DFT results

HSE06 on r²SCAN geometries predicts that an O atom (bonded to 2 In, 1 Ga and 1 Zn; 3.15 Å from the defect) at an O vacancy (charge +2; the missing O was bonded to 1 In, 1 Ga and 2 Zn; nearest metals Zn at 2.2 Å, Ga at 2.3 Å, Zn at 2.4 Å, In at 2.6 Å and Zn at 3.4 Å) in amorphous In-Ga-Zn oxide (In:Ga:Zn = 2:1:3) (remark: such values missed their lab check; a learned potential made the glass) has a ¹⁷O QCC (C_Q) of 2.76 MHz. HSE06 on r²SCAN geometries gives an O atom (bonded to 4 In; 2.63 Å from the defect) at an O vacancy (charge +2; the missing O was bonded to 3 In and 1 Zn; nearest metals In at 2.2 Å, In at 2.3 Å, Zn at 2.7 Å, In at 2.7 Å and In at 3.4 Å) in a-InZnO (In:Zn = 5:1) (remark: such values missed their lab check; a learned potential made the glass) a ¹⁷O QCC (C_Q) of -2.01 MHz. r²SCAN gives an O atom (bonded to 2 Ga and 1 Zn; 2.77 Å from the defect) at an O vacancy (charge 0; the missing O was bonded to 2 Ga and 1 Zn; nearest metals Ga at 1.5 Å, Ga at 1.7 Å, Zn at 2.0 Å, Zn at 3.5 Å and Ga at 3.6 Å) in amorphous mixed oxide of indium, gallium and zinc in the atomic proportions 1:1:2 (remark: such values missed their lab check; a learned potential made the glass) a ¹⁷O QCC (C_Q) of 4.91 MHz and an EFG asymmetry parameter η of 0.23. r²SCAN gives an O atom (bonded to 3 In and 1 Ga; 2.69 Å from the defect) at an O vacancy (charge 0; the missing O was bonded to 1 In, 2 Ga and 1 Zn; nearest metals In at 1.6 Å, Ga at 1.6 Å, Ga at 2.7 Å, Zn at 3.1 Å and Ga at 3.2 Å) in amorphous mixed oxide of indium, gallium and zinc in the atomic proportions 3:2:1 (remark: such values missed their lab check; a learned potential made the glass; the structure isn't a minimum in HSE06) a ¹⁷O QCC (C_Q) of 1.49 MHz and an EFG asymmetry parameter η of 0.86.